bare TiN(100) surface, MoCl5 adsorbed on a full inhibitor layer of p-toluidine (bound by toluidine → C7H8N* + ½ H2; 5.6 per nm²), less one molecule per cell,, 1.78 nm² cell by rev-vdW-DF2//r2SCAN+rVV10 (remark: not checked against measurements; the adsorbed precursor is ionized, so this holds only at about one per cell) -> molecular adsorption energy (negative if bound) -1.10 eV
HfO2 (amorphous, 6.7 surface F per nm²), HfCl4 adsorbed on a full inhibitor layer of aniline (bound by aniline → aniline*; 3.3 per nm²), less one molecule per cell,, 1.19 nm² cell by transition-state theory on rev-vdW-DF2//r2SCAN+rVV10 (remark: not checked against measurements; it binds more strongly between the inhibitors; one patch of a glass that a learned potential made; the slab has a lower form; with estimated vibrations) -> Arrhenius activation energy of molecular desorption (250 °C) 0.95 eV, log10 of the rate constant of molecular desorption in s⁻¹ (150 °C) 6.6, log10 of the rate constant of molecular desorption in s⁻¹ (250 °C) 8.7, log10 of the rate constant of molecular desorption in s⁻¹ (350 °C) 10.2
bare Ru(0001), reaction Ru(acac)2(CO)2 → Ru(acac)2(CO)* + CO* (Ru(acac)2(CO)2 = bis(acetylacetonato)dicarbonylruthenium) at a full inhibitor layer of bis(dimethylamino)dimethylsilane (bound by SiMe2(NMe2)2 → SiC6H17N2* + ½ H2; 1.9 per nm²), 1.57 nm² cell, gas at 10 Pa by transition-state theory on rev-vdW-DF2//r2SCAN+rVV10 (remark: not checked against measurements; from a constrained structure, not a true saddle; the inhibitors move aside, over an unknown barrier; the top may be a constrained point on the way into the layer; the top may be too high; with estimated vibrations) -> Arrhenius activation energy of the reaction from the adsorbed state (250 °C) 1.87 eV, log10 of the rate constant of the reaction from the adsorbed state in s⁻¹ (250 °C) -6.3, log10 of the reverse rate constant in s⁻¹ (250 °C) -2.2, log10 of the reaction probability per collision (250 °C) -20.1
amorphous SiO2 with 4.1 OH per nm², reaction [C8H17O3P]H* + Hf(NMe2)4 → [C8H17O3P]Hf(NMe2)3* + HNMe2 (Hf(NMe2)4 = tetrakis(dimethylamido)hafnium) at a full inhibitor layer of octylphosphonic acid (bound by OctPO3H2 + OH* → PC8H18O3* + H2O; 4.1 per nm²), less one molecule per cell,, 1.45 nm² cell by rev-vdW-DF2//r2SCAN+rVV10 (remark: not checked against measurements; a higher saddle may lie on the way; an unconfirmed saddle; one patch of a glass that a learned potential made; the reference layer relaxed to a lower form; the slab has a lower form) -> transition-state energy (relative to the separated reactants) -0.28 eV, activation barrier (from the adsorbed state) 0.44 eV
W (110), bare, reaction Zr(NMe2)4 → C8H23N4Zr* + H* (by C-H scission; Zr(NMe2)4 = tetrakis(dimethylamido)zirconium) at a full inhibitor layer of butanethiol (bound by BuSH → C4H9S* + ½ H2; 6.1 per nm²), 1.48 nm² cell by r2SCAN+rVV10 (remark: not checked against measurements; from a constrained structure, not a true saddle) -> transition-state energy (relative to the separated reactants) 6.46 eV, activation barrier (from the adsorbed state) 6.93 eV, shift of the transition-state energy by the inhibitor (inhibited less uninhibited surface, each at its best site) 10.24 eV
Cu (111), bare, Co(CO)3(NO) adsorbed on a full inhibitor layer of butanethiol (bound by BuSH → C4H9S* + ½ H2; 6.1 per nm²), less one molecule per cell,, 1.48 nm² cell by transition-state theory on r2SCAN+rVV10 (remark: not checked against measurements; with estimated vibrations) -> log10 of the rate constant of molecular desorption in s⁻¹ (150 °C) 12.3